Calculated properties

Within hybrid DFT (HSE06), the zinc 2p3/2 core state in wurtzite ZnSe is found to have a binding energy below the valence band edge of 1018.24 eV.

Within hybrid DFT (HSE06), the silicon 2p3/2 core state in tetragonal Zr₃SiO₈ in I-42m is found to have a binding energy below the valence band edge of 98.52 eV.